First-principles data

r2SCAN+rVV10 predicts that SiHCl₃ on the hydroxylated (1̄11) facet of monoclinic-phase ZrO₂ bearing 4.5 bridging OH nm⁻² (molecular adsorption, coverage 0.75 nm⁻²) (remark: at best metastable, as a reacted form is lower in r2SCAN+rVV10; a bond of the surface opens) has a shortest adsorbate–surface Cl–Zr distance of 2.65 angstrom, a shortest adsorbate–surface Si–O distance of 1.77 angstrom, a largest Si-Cl bond length change, adsorbed minus free molecule of 0.344 angstrom and a largest Si-H bond length change, adsorbed minus free molecule of 0.042 angstrom.